Calculated properties

When an N vacancy with added F near the interface of Si3N4 on the polar faces of Al0.25Ga0.75N (3.9 Å into the Al0.25Ga0.75N from interface 1, the metal face, (0001), of Al0.25Ga0.75N against Si3N4) is calculated with HISS (remark: one site in one model; shallow levels aren't counted), the q(EF = E_VBM), Al₀.₂₅Ga₀.₇₅N is 2 e and the lowest-energy charge state with the Fermi level at the Al₀.₂₅Ga₀.₇₅N CBM is 0.00 e.
We ran r2SCAN on an N vacancy near the SiO₂/polar-Al₀.₂₅Ga₀.₇₅N interfaces (3.2 Å into Al₀.₂₅Ga₀.₇₅N from interface 2, N-polarity (000-1) face of Al₀.₂₅Ga₀.₇₅N touching SiO₂, 2 bonds to Al and 2 to Ga) (remark: one site in one model; shallow levels aren't counted; includes a wider rearrangement of the stack) and found that its q(EF = E_VBM), Al₀.₂₅Ga₀.₇₅N is 3 e and its lowest-energy charge state with the Fermi level at the Al₀.₂₅Ga₀.₇₅N CBM is 1 e.